Calculated properties

PdIn31Sb32 in P-43m by r²SCAN+rVV10 -> G 16 GPa, modulus of elasticity in tension 43 GPa